Calculated properties

Formula & Symmetry & Case & Method & Remark & Result \\
\hline
CTi$_{6}$ & No. 162 & - & SOGGA & - & volume 15.3 Å³ per atom \\
Mn$_{2}$Na$_{2}$NiO$_{6}$ & No. 146 & - & PBEsol+DMFT & - & largest lasting moment of a d shell in the paramagnet 2.950 μB; largest instantaneous moment of a d shell 3.127 μB \\
La$_{2}$LuSn$_{2}$ & No. 71 & - & SevenNet-l3i5 (machine-learned potential) & - & volume 32.1 Å³ per atom \\
FeHf$_{5}$Zn$_{4}$ & No. 123 & - & mBEEF & - & density of states within about 0.2 eV of the Fermi level 0.388 states/eV per atom; spin polarisation near the Fermi level 10.49 %; largest spin moment on one atom 1.438 μB \\
Cu$_{3}$NiRu$_{5}$ & No. 44 & +1% biaxial strain parallel to (001), zero out-of-plane strain & DFT-r2SCAN & - & mean distance to the nearest neighbour 2.574 Å; shortest distance from Ru to its first shell of neighbours 2.567 Å; longest distance from Ru to its first shell of neighbours 2.719 Å \\
GeN$_{8}$Sn$_{5}$ & No. 216 & - & AM05 & doubtful: it includes the strain energy of another functional's geometry & formation energy 0.16 eV per atom \\
lutetium dicarbide & No. 12 & - & DFT-HSE06 & - & volume 12.4 Å³ per atom \\
CoNi$_{4}$ & No. 87 & shear strain of +4.5% between the [110] and [001] directions & PET-OMat-S (machine-learned potential) & - & energy relative to the unstrained cell 9.365 meV/atom; shear stress 6.228 GPa \\
CuRu$_{3}$Ti$_{4}$ & No. 47 & - & BEEF-vdW & - & density of states within about 0.4 eV of the Fermi level 0.631 states/eV per atom \\
Nb$_{3}$S$_{2}$ & No. 139 & - & vdW-DF2 & - & lowest optical phonon at the zone centre (negative if imaginary) 66.12 cm⁻¹ \\
Cl$_{5}$GaNa$_{4}$ & No. 12 & - & DFT-PBEsol & - & hole mass (harmonic mean over directions) 2.082 m_e \\
CeCoRhSiSn & No. 44 & - & SevenNet-0 (machine-learned potential) & - & volume 18.8 Å³ per atom \\
Li3TaNb2Co3Al3 & P1 & - & DFT-PBEsol & - & shear modulus (Hill average) 81.15 GPa; Young's modulus (Hill average) 202.0 GPa; highest zone-centre vibration of the computed cell 531.1 cm⁻¹; energy relative to the Imm2 order with 100% unlike pairs 160.7 meV/atom; Poisson's ratio (Hill average) 0.245; longitudinal speed of sound in a polycrystal 5.979 km/s \\
Ge$_{2}$Ir$_{2}$U & No. 139 & - & DFT-PBEsol & not the ground state & lowest optical phonon at the zone centre (negative if imaginary) 91.11 cm⁻¹ \\
PSeSn & No. 52 & -3% biaxial strain parallel to (001), zero out-of-plane strain & DFT-HSE06 & - & calculated band gap 1.96 eV \\
C$_{6}$Ge$_{3}$Si & No. 160 & - & BEEF-vdW & - & density of states within about 0.2 eV of the Fermi level 0.138 states/eV per atom \\